Calculated properties

1. monoclinic hafnium oxide (P21/c), Te_{O}, O site with 4 Hf ligands, mean bond length 2.20 Å, net spin moment 0 μB when the charge is +4 and 1 μB when it is +3: DFT (r2SCAN) (remark: it has rearranged away from the named sites; one charge is never the lowest (negative U); an unsure charge correction) mass-weighted displacement ΔQ between the charge states (+4/+3) 3.85 amu^½ Å, largest displacement of an atom between the charge states (+4/+3) 0.26 Å